optB88-vdW on rev-vdW-DF2 geometries predicts that an ordered monolayer of the phosphonic acid C12H27O3P (R-PO(OH)2 → RPO3* + H2, R = dodecyl) on bare (100)-oriented copper surface (5.26 molecules per nm², 2 per cell) (remark: this kind of calculation missed its lab check; such changes were mostly too negative; noisy by about 0.05 eV) has a coating-induced work function change of 0.41 eV.